SiO(ads) on Mo(111) / rev-vdW-DF2 (remark: this method missed its lab check on binding energies) / harmonic Gibbs free energy of adsorption at 10 Pa and 200 °C: -2.90 eV / harmonic Gibbs free energy of adsorption at 10 Pa and 300 °C: -2.66 eV / harmonic Gibbs free energy of adsorption at 10 Pa and 400 °C: -2.41 eV